Computed values

bare TiN(100) slab, RuO4 adsorbed on a full inhibitor layer of benzaldehyde (bound by benzaldehyde → benzaldehyde*; 2.2 per nm²), surface cell area 1.78 nm², p = 10 Pa / transition-state theory on optB88-vdW//r2SCAN+rVV10 (remark: not checked against measurements; its electronic state is in doubt; with estimated vibrations) / log10 of the equilibrium fractional coverage by the intact molecule, ignoring reactions (250 °C) 0.0
bare Ru(0001) surface, tetrakis(dimethylamido)hafnium adsorbed on a full inhibitor layer of 1-octanethiol (bound by OctSH → C8H17S* + ½ H2; 5.7 per nm²), surface cell area 1.57 nm², p = 10 Pa / transition-state theory on rev-vdW-DF2//r2SCAN+rVV10 (remark: not checked against measurements; with estimated vibrations) / log10 of the equilibrium fractional coverage by the intact molecule, ignoring reactions (250 °C) -11.8
hydroxylated monoclinic HfO2(-111), with 2.3 terminal OH and 2.3 bridging OH per nm², tetrakis(dimethylamido)hafnium adsorbed on a full inhibitor layer of aniline (bound by aniline + OH* → C6H6N* + H2O; 4.6 per nm²), 1.31 nm² cell, gas at 10 Pa / transition-state theory on HSE06-D3(BJ)//r2SCAN+rVV10 (remark: not checked against measurements; with estimated vibrations) / log10 of the equilibrium fractional coverage by the intact molecule, ignoring reactions (250 °C) -9.4
amorphous SiO2 with 4.1 OH per nm², MoCl5 adsorbed on a full inhibitor layer of benzoic acid (bound by PhCOOH + OH* → C7H5O2* + H2O; 3.4 per nm²), less one molecule per cell,, 1.45 nm² cell, gas at 10 Pa / transition-state theory on r2SCAN+rVV10 (remark: not checked against measurements; one patch of a glass that a learned potential made; the slab has a lower form; with estimated vibrations) / log10 of the equilibrium fractional coverage by the intact molecule, ignoring reactions (400 °C) -4.7
bare W(110) surface, tetrakis(ethylmethylamido)hafnium adsorbed on a full inhibitor layer of aniline (bound by aniline → C6H6N* + ½ H2; 2.7 per nm²), surface cell area 1.48 nm², p = 10 Pa / transition-state theory on optB88-vdW//r2SCAN+rVV10 (remark: not checked against measurements; with estimated vibrations) / log10 of the equilibrium fractional coverage by the intact molecule, ignoring reactions (250 °C) -5.6
bare Cu(100) surface, MoCl5 adsorbed on a full inhibitor layer of (dimethylamino)trimethylsilane (bound by SiMe3(NMe2) → SiC5H14N* + ½ H2; 2.0 per nm²), less one molecule per cell,, surface cell area 1.01 nm², p = 10 Pa / transition-state theory on r2SCAN+rVV10 (remark: not checked against measurements; with estimated vibrations) / log10 of the equilibrium fractional coverage by the intact molecule, ignoring reactions (400 °C) 0.0